Computed values

| compound | space group | method | result | experiment |
|---|---|---|---|---|
| BiSbIBr | C2/m | r²SCAN+D4 | mass density 5.96 g cm⁻³ | - |
| LiLaMo3O8 | P3m1 | DFT (LDA) | mass density 6.06 g cm⁻³ | - |
| CsO₄Tl₂V | I4̄2m | r²SCAN+rVV10 | mass density 6.72 g cm⁻³; atomization energy per atom 4.62 eV atom⁻¹ | - |
| Sr2NiCu | P63/mmc | DFT-r2SCAN | mass density 4.13 g cm⁻³; energy above the convex hull of competing phases 20 meV atom⁻¹; atomization energy per atom 3.07 eV atom⁻¹; DOS at EF 0.79 per eV per atom | - |
| NaZnP | F-43m | DFT-r2SCAN | mass density 3.54 g cm⁻³; energy above the convex hull of competing phases 192 meV atom⁻¹; atomization energy per atom 2.34 eV atom⁻¹ | - |
| LaRhIn5 | P4/mmm | DFT-r2SCAN | mass density 8.01 g cm⁻³; energy above the convex hull of competing phases -15 meV atom⁻¹; atomization energy per atom 3.63 eV atom⁻¹; DOS at EF 0.33 per eV per atom | - |
| Rb2CaAu2H2 | I4/mmm | DFT-r2SCAN | mass density 5.33 g cm⁻³; atomization energy per atom 2.52 eV atom⁻¹ | - |
| La₄O₄Se₃ | Amm2 | DFT-r2SCAN | mass density 6.11 g cm⁻³; energy above the convex hull of competing phases -37 meV atom⁻¹; atomization energy per atom 6.28 eV atom⁻¹ | density = 6.18 g/cm³ (X-ray density) |
| KTaTe₂ | P6₃/mmc | DFT-r2SCAN | mass density 7.04 g cm⁻³; energy above the convex hull of competing phases 124 meV atom⁻¹; atomization energy per atom 3.99 eV atom⁻¹ | - |
| Ba6CdSn3Nb2O18 | I4mm | DFT-r2SCAN | mass density 6.82 g cm⁻³; energy above the convex hull of competing phases 17 meV atom⁻¹; atomization energy per atom 5.61 eV atom⁻¹ | - |
| CuGeHf | I4/mmm | DFT-r2SCAN | mass density 10.96 g cm⁻³; energy above the convex hull of competing phases -54 meV atom⁻¹; atomization energy per atom 5.26 eV atom⁻¹; DOS at EF 0.24 per eV per atom | - |
| PrIr2Si2 | P4/nmm | DFT-r2SCAN | mass density 11.16 g cm⁻³; energy above the convex hull of competing phases 27 meV atom⁻¹; DOS at EF 0.49 per eV per atom | - |